We ran r2SCAN on a Hg3STe2(010) slab (Imm2, orthorhombic) (20.1 Å thick layer) and found that its E_vac − E_CBM is 4.94 eV. When a neutral Mg vacancy (6-fold site) in Mg2CuTeO6 (P1) (30-atom cell) is calculated with PBEsol0 (remark: doubtful), the calculated largest energy gap near the Fermi level is 1.752 eV and the total spin moment ms of the cell is 3 μB. When a (001) film of Y2PtSi (about 7 Å thick (on the ordered crystal's own axes), with La for the outermost Y) is calculated with PBEsol, the average distance from each atom to its closest neighbor is 2.759 Å, the distance between the outermost atomic planes is 6.307 Å and the nearest-neighbor distance between a substituted site and the rest of the film is 2.845 Å. When Ti4ZnGa11 (P4mm, tetragonal) is calculated with PBEsol, the enthalpy of formation is -0.42 eV per atom.